{"formula": "ReMoS3Te", "sg": "P3m1", "xc": "HSE06+D3(BJ)", "average DOS within approximately ±0.2 eV of the Fermi level [states/eV per atom]": 0.273}
{"formula": "TaAg2In", "sg": "F-43m", "xc": "DFT-LDA", "average DOS within approximately ±0.2 eV of the Fermi level [states/eV per atom]": 0.637, "average electron speed at the Fermi level [10⁵ m/s]": 3.066}
{"formula": "MgLa2", "sg": "Cmcm", "case": "-1% biaxial strain in the (001) plane", "xc": "MS1", "average DOS within approximately ±0.2 eV of the Fermi level [states/eV per atom]": 1.087}
{"formula": "In4Se3", "sg": "R-3m", "case": "on the lattice of In4Te3", "xc": "r2SCAN meta-GGA", "average DOS within approximately ±0.2 eV of the Fermi level [states/eV per atom]": 0.421}